First-principles data

[rev-vdW-DF2] Ru(0001) with an adlayer of F atoms, 1.02 nm² cell: work function (15.7 per nm²) = 8.29 eV, mean Bader charge per adsorbate (15.7 per nm²) = -0.49 e, work function (19.6 per nm²) = 8.19 eV, mean Bader charge per adsorbate (19.6 per nm²) = -0.47 e
[r2SCAN+rVV10] bare Cu(111) surface, inhibitor layer of octylphosphonic acid (bound by OctPO3H2 → PC8H18O3* + ½ H2), 1.48 nm² cell, 0.7 molecules per nm²: work function = 4.33 eV
[RPBE on rescaled r2SCAN geometries] Mo [Im-3m, #229], self-supporting film (orientation (100), thickness 0.63 nm), 4 atomic layers, with 10.1 F atoms/nm² adsorbed in an ordered layer on the top face (remark: this method missed its lab check on elements' work functions): work function (mean of the top and bottom faces) = 4.50 eV